DFT results

amorphous SiO2 with 4.1×10¹⁴ OH/cm², reaction [CH3O3S]* + MoO2Cl2 → Cl* + [CH3O3S]MoO2Cl at a full inhibitor layer of methanesulfonic acid (bound by MeSO3H + OH* → CH3SO3* + H2O; 3.4 per nm²), less one molecule per cell,, surface cell area 1.45 nm², p = 10 Pa by transition-state theory on optB88-vdW//r2SCAN+rVV10 (remark: not checked against measurements; one patch of a glass that a learned potential made; the slab has a lower form; with estimated vibrations) -> log10 of the rate constant from the adsorbed state in s⁻¹ at 400 °C 0.5